DFT results

crystal & symmetry & system & theory & remark & magnetization M [Bohr magnetons per atom] & observed \\
\hline
Ir$_{3}$Mn$_{2}$Ge & P$\bar{3}$m1, no. 164 & at 6 GPa & PBEsol & - & 1.48 & - \\
CoIr$_{7}$ & I4/mmm, no. 139 & - & r2SCAN & - & 0.00 & - \\
D03 AlFe$_{3}$ & - & +1.5% uniaxial strain parallel to [110] & PBEsol & - & 1.46 & unstrained AlFe3 (Fm-3m): saturation moment per atom = 1.3 μB \\
Al$_{2}$TiLa$_{3}$O$_{9}$ & P$\bar{3}$m1, no. 164 & - & rMS-RPBEl & - & 0.07 & - \\
CrHgO2 & R-3m & - & TM & - & 0.61 & - \\
CrAg3 & I4/mmm & - & r2SCAN & - & 0.00 & - \\
NiMn$_{2}$O$_{8}$ & P$\bar{3}$, no. 147 & 120° spiral magnetic order & HSE06 & - & 0.00 & - \\
CoPt2Ni9 & P4/mmm & +0.8% uniaxial strain along [100] & r2SCAN & - & 0.79 & - \\
NiCoFeMn & Pmmm, no. 47 & at 3 GPa & LAK & - & 0.24 & NiCoFeMn (fcc, Fm-3m) at ambient pressure: saturation moment per atom = 0.19 μB (as-cast, not at 0 K) \\
Cs4IrS4 & C2/m & +3% uniaxial strain along [100] & r2SCAN & not the ground state & 0.33 & - \\
GaNiPtMn & F$\bar{4}$3m, no. 216 & at 12 GPa & r2SCAN & - & 1.11 & - \\
GaMn$_{3}$ & Pmm2, no. 25 & at 4 GPa & BEEF-vdW & - & 2.25 & GaMn3 (tetragonal D0_22, I4/mmm) at ambient pressure: saturation moment per atom = 0.25 μB (approximate value) \\